{"compound": "α-quartz silica", "system": "vacancy-phosphorus pair (Va(O)–P(Si)), N↑ − N↓ equivalent to 1 μB at q = +2 and 0 μB at q = +1, higher-lying local minimum at q = +1", "method": "HSE", "remark": "such energies were too low in their lab check", "vertical PL energy, conduction band electron captured by the defect at q = +2 [eV]": 4.01, "vertical optical ionization energy, electron to the conduction band, initial charge state +1 [eV]": 7.72, "vertical photoluminescence energy for hole capture at charge +1 [eV]": 0.10, "vertical optical transition energy for hole ionization at q = +2 [eV]": 3.81}
{"compound": "monoclinic HfO2", "space_group": "P21/c", "system": "P on O's site, on the O site with 3 Hf neighbours at a mean 2.08 Å, net spin 1 μB at charge 0 and 0 μB at charge -1", "method": "HSE", "remark": "one charge is never the lowest (negative U); such energies were too low in their lab check", "vertical PL energy, conduction band electron captured by the defect at q = 0 [eV]": 1.48, "vertical optical ionization energy, electron to the conduction band, initial charge state -1 [eV]": 3.39}